Computed values

- the reactant complex of the gas-phase reaction MoCl5 + SiH(NH2)3 → MoHCl4 + SiCl(NH2)3, doublet; second reactant: a molecular model of a hydride on nitride; surface modeled: silicon nitride: PBE0-D3(BJ)//ωB97X-D3(BJ) (remark: not checked against measurements) H − H(separated reactants) at 298 K -105.5 kJ mol⁻¹